Simulation summary

NiAs-type BaO in No. 194, (112̄0)-plane biaxial strain: -1% by PBEsol => energy relative to the unstrained cell 1.642 meV/atom, mean in-plane stress, positive in tension -1.323 GPa
Mg₂CdZn₂Se₅ in No. 119 by MS-PBEl => formation energy -0.89 eV/atom
LiMoOsIn in F-43m by LDA => volume 14.6 Å³/atom
Zr₂ScAl₉ in No. 164 by PBEsol => volume 16.9 Å³/atom
Ir₂Cd₃ in No. 164, in the unit cell of Ir₂In₃ by PBEsol => density of states within about 0.2 eV of the Fermi level 0.679 states/eV per atom
PbZn3TeSSe2 in Cm by OFR2 => volume 25.1 Å³/atom
Ti₂ZrZn in No. 99 by LDA => formation energy -0.12 eV/atom
Pd₅PtAg₂ in No. 10 by HISS => lowest optical phonon at the zone centre (negative if imaginary) 54.77 cm⁻¹